First-principles data

We ran LDA on InGa<sub>3</sub>PSb<sub>2</sub>As (Pmm2) and found that its InGa<sub>3</sub>PAs<sub>3</sub>–InGa<sub>3</sub>PSb<sub>3</sub> mixing energy (Pmm2 endmembers as reference) is 30.88 meV per atom.